Computed values

According to r²SCAN with HSE06 band edges, the P_C defect in 3C-carborundum (remark: further charges may be stable) has an E_CBM - E(+/0) of 0.04 eV. Experiment gives SiC (4H, P63mc) a defect level below the conduction band of 120 meV (for P, donor, cubic site).